ZrWMo$_2$N$_4$ (space group P$\bar{3}$m1), (11$\bar{2}$0) in-plane biaxial strain of -1.5% | PBE | volume: 10.4 Å³ per atom
β′-AgZn | rVV10 (remark: without LO-TO splitting) | top optical phonon: 144 cm⁻¹